[r2SCAN] CsPaPuO6 (space group Imma): formation energy from the elements = -3.0 eV/atom
[r²SCAN+U+rVV10] TlMn2In2Cl7 (space group No. 12): mean Bader effective charge QB of Tl = 0.80 e, mean Bader effective charge QB of Mn = 1.46 e, mean Bader effective charge QB of In = 0.81 e, mean Bader effective charge QB of Cl = -0.76 e
[HSE06] RbTaOCl4 (space group No. 5): computed minimum direct energy gap = 4.35 eV, bandgap calculated with spin–orbit coupling (SOC) = 4.19 eV, computed min. direct gap (incl. SOC) = 4.31 eV
[r2SCAN] Li2Ag4InGa (space group No. 123): Ag-4d N(EF) per eV per Ag atom = 0.056, In-5s N(EF) per eV per In atom = 0.085, In-5p N(EF) per eV per In atom = 0.64, Ga-4s N(EF) per eV per Ga atom = 0.077, Ga-4p N(EF) per eV per Ga atom = 0.64